Computed values

| compound | symmetry | theory | result |
|---|---|---|---|
| Ti4MoCo (113) surface | Amm2 | DFT-r2SCAN | specific surface energy 2.2 J/m² |
| Zr2S3 (131) surface | C2/m | DFT-r2SCAN | WF 3.8 eV |